First-principles data

C<sub>10</sub>H<sub>8</sub>ClN<sub>3</sub>O<sub>2</sub> in P-1, no. 2 by r²SCAN+rVV10 => bulk elastic modulus 11 GPa
Sc2In in P63/mmc by r2SCAN => bulk elastic modulus 71 GPa
Hf<sub>15</sub>SiO<sub>32</sub> in P1, no. 1 by r2SCAN => bulk elastic modulus 196 GPa
YPt<sub>3</sub>Ga<sub>2</sub> in P6<sub>3</sub>/mmc, no. 194 by r2SCAN => bulk elastic modulus 153 GPa